First-principles data

Compound & Symmetry & Functional & Result \\
\hline
Mg3Rh4As & #229 & DFT (PBEsol) & mean linear thermal expansion at 300 K in the full quasi-harmonic approximation by PBEsol 14.5 10⁻⁶/K; share of the other modes' expansion at 300 K that stiffening modes cancel, by PBEsol 0.0 % \\
Sb2As2Se5I2 & #5 & r2SCAN+rVV10 & energy of formation -0.21 eV per atom \\